crystal; space group; method; CIELAB lightness; CIELAB red-green coordinate a*; colour coordinate b*; CIELAB chroma C*
monoclinic Ti2SeS3; Pm; r²SCAN+rVV10; 71; 0.00; 21; 21
orthorhombic Sn4Sb3Se; Cmmm; r²SCAN+rVV10; 90; -1; -2; 2
Sc3RuGaAl2Ge2; Amm2; DFT (r2SCAN); 74; 3; -5; 6
tetragonal lanthanum sulfide La4S7; I-42m; DFT (r2SCAN); 47; -2; -10; 10
Ba2AgAu6Ga; R-3m; DFT (r2SCAN); 81; -6; 5; 8
orthorhombic Mn3Co intermetallic; Immm; DFT (r2SCAN); 79; -4; 1; 4
tetragonal Ag3Zn12Al intermetallic; P4/mmm; DFT (r2SCAN); 94; 1; 5; 5
Y6ZnSe2S3; C2/m; DFT (r2SCAN); 72; -2; 13; 13
orthorhombic TiNbNi intermetallic; Ima2; DFT (r2SCAN); 82; 2; 5; 5
monoclinic Y6Si2TeSe3; C2/m; r²SCAN+rVV10; 63; 2; 0.00; 2
tetragonal lanthanum copper germanide LaCuGe; I4_1md; DFT (r2SCAN); 72; 2; 4; 4
rhombohedral cobalt platinum silicide Co2PtSi4; R-3m; DFT (r2SCAN); 75; 3; 10; 11
hexagonal palladium zirconium antimonide Pd2ZrSb; P6_3/mmc; DFT (r2SCAN); 73; 4; -1; 4
Y5Ni2As; I4/mcm; DFT (r2SCAN); 76; 0.00; 6; 6
ScTiBe2Si2; P-3m1; DFT (r2SCAN); 76; -2; 2; 3
monoclinic Sc6As3P2Se; C2/m; DFT (r2SCAN); 69; -1; 2; 2